According to PBEsol, the (001) surface of Na4IrO4 in I4/m (4.7 Å film) has a work function of 3.11 eV.
At the rev-vdW-DF2 level, Cr_W in MoWS3Se in P3m1 (1 in 4) (remark: doubtful) shows a substitution energy of 0.63 eV.
According to PBEsol, ordered In0.75Ga0.25P in P-43m has a hole mass (harmonic mean over directions) of 0.146 m_e.
At the PW91 level, rocksalt lanthanum monoselenide in Fm-3m shows a density of states within about 0.2 eV of the Fermi level of 0.654 states/eV per atom and a mean Fermi velocity of 6.284 10⁵ m/s.
At the PW91 level, Y2Al3In3N8 in R-3m shows a volume of 11.9 Å³ per atom.
At the PBE+D3(BJ) level, ordered In0.25Ga0.75Sb in Amm2 shows a calculated band gap of 0.00 eV. As measured, In0.25Ga0.75Sb (alloy, F-43m) has a band gap of 0.5 eV (polycrystal, 300 K, electrical and optical).
At the PBEsol level, a (110) slab of TiHfGe2Si2 in F222 (4.3 Å film) shows a mean distance to the nearest neighbour of 2.444 Å, a distance between the film's outermost nuclei of 2.871 Å and a shortest distance between two atoms of 2.398 Å.
At the PBEsol level, a neutral Cr-on-Te antisite (site 2 of 4) in a sheet of VCr2SeSTe4 (27-atom cell) (remark: not the ground state; doubtful) shows a density of states within about 0.4 eV of the Fermi level of 0.589 states/eV per atom, a spin polarisation near the Fermi level of 18.72 %, a net spin moment of the cell of 8.451 μB and a largest spin moment on one atom of 2.513 μB.